Computed values

YPd4P2 [C2/m], Ag substituting for Pd (site 2 of 2), 1 in 16 | AM05 | density of states within about 0.4 eV of the Fermi level: 0.411 states/eV per atom
Nb3Ru(001) surface [Cmcm], d_slab = 6.8 Å | r²SCAN | density of states within about 0.2 eV of the Fermi level: 0.943 states/eV per atom
MgO, Au substitutional on Mg, site fraction 1/16 | optB88-vdW (remark: doubtful: it includes the strain energy of another functional's geometry) | substitution energy: 8.05 eV
Li5CuO4 [P-1] | PBEsol+DMFT | largest lasting moment of a d shell in the paramagnet: 0.011 μB | largest instantaneous moment of a d shell: 0.811 μB
TiSi(100) surface [Cmmm], d_slab = 5.4 Å | r²SCAN | work function: 3.93 eV
Pd5Au4Ag2(100) surface [P-1], d_slab = 9.5 Å | HSEsol (remark: doubtful: it includes the strain energy of another functional's geometry) | surface energy: 1.67 J/m²
matlockite-type GdOCl(100) surface, d_slab = 7.8 Å | HSE | ionization potential: 6.84 eV
FeRh2Ge [I4/mmm], (100) surface, 7.9 Å film | HSE | density of states within about 0.2 eV of the Fermi level: 0.343 states/eV per atom | spin polarisation near the Fermi level: -2.33 % | largest spin moment on one atom: 3.644 μB
Co5Ga6(001) surface [Immm], d_slab = 12.0 Å | GGA-PBEsol | surface energy: 1.63 J/m²
Hf3S3Se2Te [P3m1], Sb substituting for Te, 1 in 4 | r²SCAN | density of states within about 0.4 eV of the Fermi level: 0.152 states/eV per atom
PtPd2Te3Se3 [R3], sheet, 1L nanosheet | r2SCAN+rVV10 | energy of formation: -0.21 eV per atom
HgInCl [I4/mmm], Pb substituting for In, 1 in 10 | r2SCAN+SOC (remark: doubtful: it includes the strain energy of another functional's geometry) | substitution energy: 0.63 eV